Calculated properties

cubic SrSnCl6 (#225) was studied in GGA-PBEsol, where its electron effective mass m* equals 0.45 m₀.
Within r²SCAN, monoclinic Cu2CaSnSSe3 (#8) is found to have an electron effective mass m* of 0.17 m₀.
Mg2Cd3SeTe4 (R3m) was studied in r²SCAN, where its electron effective mass m* equals 0.14 m₀.
Within GGA-PBEsol, InAlS2 (C2/c) is found to have an electron effective mass m* of 0.19 m₀.
Within GGA-PBEsol, orthorhombic SrSiAsP (#24) (remark: doubtful) is found to have an electron effective mass m* of 0.39 m₀.
SrNiSeO6 (P312) was studied in LDA, where its electron effective mass m* equals 2.08 m₀.
monoclinic Ba2CdAl2O6 (#12) was studied in GGA-PBEsol, where its electron effective mass m* equals 0.34 m₀.
orthorhombic Y2Na2S2TeSe (#38) was studied in r2SCAN-L, where its electron effective mass m* equals 0.44 m₀.
Within TM, orthorhombic CsKPdI4 (#47) is found to have an electron effective mass m* of 0.69 m₀.
cubic Sr3SnSe4 (#221) was studied in GGA-PBEsol, where its electron effective mass m* equals 0.10 m₀.
monoclinic Al2Te2BrI (#8) was studied in r2SCAN+D3(BJ), where its electron effective mass m* equals 0.35 m₀.
Within r2SCAN+D4, orthorhombic K2MgBrClI2 (#71) is found to have an electron effective mass m* of 0.44 m₀.